Q: What does TM give for ScCoAlGa (Cmc21, orthorhombic) (remark: doubtful: it includes the strain energy of another functional's geometry)?
A: The heat of formation is -0.55 eV atom⁻¹.

Task: estimate the LDA result for KAg2AsCl6 (R-3) (remark: doubtful: it includes the strain energy of another functional's geometry).
Answer: heat of formation -0.96 eV atom⁻¹

Task: estimate the r2SCAN result for Ag2SnSTe2 (P3m1, trigonal).
Answer: heat of formation -0.14 eV atom⁻¹

Q: What does PBEsol give for Hg2Zn3Se3Te2 (Cm)?
A: The heat of formation is -0.38 eV atom⁻¹.

Q: What does optB86b-vdW give for Bi2SbSe4 (Imma, orthorhombic) (remark: doubtful: it includes the strain energy of another functional's geometry)?
A: The heat of formation is -0.27 eV atom⁻¹.

Task: estimate the AM05 result for Mg3RuPd2InGa2 (Amm2, orthorhombic) (remark: doubtful: it includes the strain energy of another functional's geometry).
Answer: heat of formation -0.42 eV atom⁻¹

Q: What does PET-OMat-S (machine-learned potential) give for GaMnRh2 (P4/mmm)?
A: The heat of formation is -0.51 eV atom⁻¹.

Q: What does rev-vdW-DF2 give for Bi3SbSTe5 (R3m, rhombohedral)?
A: The heat of formation is -0.22 eV atom⁻¹.

Task: estimate the vdW-DF3-opt2 result for AsSeBr (P3m1).
Answer: heat of formation -0.41 eV atom⁻¹

Q: What does LDA give for BaInP (P63/mmc, hexagonal)?
A: The heat of formation is -0.62 eV atom⁻¹.

Q: What does PET-OMat-S (machine-learned potential) give for TaRu2CrN4 (R3m, rhombohedral)?
A: The heat of formation is -0.05 eV atom⁻¹.

Task: estimate the MS1 result for MnNi6In (P4/mmm) (remark: doubtful: it includes the strain energy of another functional's geometry).
Answer: heat of formation -0.11 eV atom⁻¹

Task: estimate the MS-B86bl result for PbPtO4 (P2/m, monoclinic).
Answer: heat of formation -0.48 eV atom⁻¹

Task: estimate the HSE06 result for In2Al2PSb3 (P-4m2, tetragonal) (remark: doubtful: it includes the strain energy of another functional's geometry).
Answer: heat of formation -0.26 eV atom⁻¹

Task: estimate the MACE-MPA-0 (machine-learned potential) result for Ti2MnFeIr2Al2 (P-4m2).
Answer: heat of formation -0.73 eV atom⁻¹

Task: estimate the r2SCAN result for Lu2Co3NiSi4 (I212121, orthorhombic).
Answer: heat of formation -0.77 eV atom⁻¹